With harmonic transition-state theory on optB88-vdW//rev-vdW-DF2, we obtain for the elementary step CH$_3$C(C)CH$_2$* + O* → CH$_3$C(C)CH* + OH* on Ru(0001) (remark: the same calculation in rev-vdW-DF2 missed its lab check on barriers) a log10 of the forward rate coefficient in s⁻¹ per surface site at 200 °C, for unit coverages of the reactants of -2.0, a log10 of the forward rate coefficient in s⁻¹ per surface site at 300 °C, for unit coverages of the reactants of 0.7, a log10 of the forward rate coefficient in s⁻¹ per surface site at 400 °C, for unit coverages of the reactants of 2.6 and a log10(k$_{rev}$/s⁻¹) at 300 °C, per site at unit coverages of 4.3.
Calculations on cyclo[C(CH$_2$CH$_3$)(O)CHCHCHCH]* + * → cyclo[C(CH$_2$CH$_3$)(O)CHCCHCH]* + H* over Ir(211) with rev-vdW-DF2 (remark: this method missed its lab check) yield an activation barrier relative to the adsorbed reactant of 0.98 eV.